Computed values

Ga2 Ge1 Mg1 O6 (R3, no. 146); DFT (PBEsol); ΔHf: -2.06 eV per atom
SrVNO2 (P4mm); DFT (PBEsol) (remark: doubtful); static εr: 89.1
Al1 Be1 N2 P1 Si1 (Cc, no. 9); r2SCAN meta-GGA; average nearest-neighbor distance around N (CN = 4): 1.860 angstrom; average nearest-neighbor distance around P (CN = 4): 2.163 angstrom
C3 Lu4 (I4̄3d, no. 220), on the lattice of Sc4C3; DFT (PBEsol) (remark: without LO-TO splitting); ω_max(Γ): 616 cm^-1
CuIn2SnBi (P3m1), on the lattice of AuIn2SnBi; r2SCAN meta-GGA; mean NN distance: 2.807 angstrom; mean distance between the copper site and the 7 closest atoms: 2.809 angstrom
N1 Ta1 (Pm3̄m, no. 221), on the lattice of WN; HSE06 hybrid DFT; D(E) averaged from about 0.2 eV below to about 0.2 eV above EF: 0.553 states/eV per atom
CsNa2Bi (R-3m); PET-MAD-S 1.6 (machine-learned potential); ΔHf: -0.49 eV per atom
Ag1 Li1 O4 Sr2 (P4/mmm, no. 123); PET-OMat-S+D3(BJ) (machine-learned potential); single-crystal elastic constant C44: 36.67 GPa; Poisson's ratio (Voigt–Reuss–Hill average): 0.282; longitudinal sound velocity vl (polycrystalline): 5.404 km/s; polycrystalline shear wave velocity: 2.978 km/s; Debye temperature derived from elastic moduli: 411.4 K
ordered Ge₀.₇₅Si₀.₂₅ (Pmma, no. 51); rVV10 (remark: doubtful: the gap is so narrow that the bands may be crossed or inverted); computed VBM–CBM gap: 0.02 eV
As3 P1 Te6 (Pm, no. 6); HSE06+D3(BJ); computed Eg (direct): 0.176 eV
Rb2 Te5 (C2/m, no. 12); MS2; computed Eg (direct): 0.890 eV
ZrIrP (F-43m); HSE12; computed VBM–CBM gap: 1.84 eV
Al2 B1 Ga1 Sb4 (Pm, no. 6); SevenNet-l3i5 (machine-learned potential); mean atomic volume: 26.6 A^3/atom
Sn1 Te2 (I4/mmm, no. 139); rev-vdW-DF2; ΔHf: -0.13 eV per atom
δ-GaSe (P6₃mc, no. 186), +2% uniaxial strain along [1-100]; r2SCAN+D3(BJ); average Poisson strain: -0.451 %
Cr1 N3 Sc2 (I4/mmm, no. 139); r2SCAN meta-GGA (remark: not the ground state); ρ: 4.799 g/cm^3; mean NN distance: 2.128 angstrom; length of lattice vector a: 3.114 angstrom; length of lattice vector c: 13.13 angstrom; mean distance between the chromium site and the 6 closest atoms: 2.175 angstrom